First-principles data

Compound  Space group  System  Theory  Remark  Result
In6BP2Sb5  R3m  -  vdW-DF2  doubtful: it includes the strain energy of another functional's geometry  energy of formation 0.17 eV/atom
SrGaSiH  P3m1, trigonal  +1.2% biaxial strain in the (10-10) plane  r2SCAN  -  mean electron mass 0.27 m_e
VClBr3  Pmn21, orthorhombic  at 0.5 GPa  LDA  -  net moment 0.20 μB/atom
YNiIn  P-62m, hexagonal  +2% biaxial strain in the (10-10) plane  OFR2  -  density of states within about 0.2 eV of the Fermi level 0.807 states/eV per atom